{"compound": "amorphous Ga-Zn oxide (Ga:Zn = 1:1)", "system": "O atom (bonded to 2 Ga and 1 Zn; 2.88 Å from the defect) at an O vacancy holding two H (charge +2; as one H on metal and a hydroxyl; the missing O was bonded to 2 Ga and 1 Zn; nearest metals Ga at 1.8 Å, Zn at 2.2 Å, Ga at 2.9 Å, Zn at 3.1 Å and Ga at 3.2 Å)", "method": "LAK on r2SCAN geometries", "remark": "such values missed their lab check; a learned potential made the glass", "C_Q(¹⁷O) [MHz]": 5.61}
{"compound": "adsorbed Mo(C6H6)2 on Mo(321) with preadsorbed NH at 10.8 per nm²", "system": "1.67 nm² cell", "method": "rev-vdW-DF2", "remark": "an adsorbed state may be short-lived; it may split as it lands", "d_max(Mo-C) within the adsorbate [Å]": 2.28, "C–C bond distance in the adsorbate [Å]": 1.42}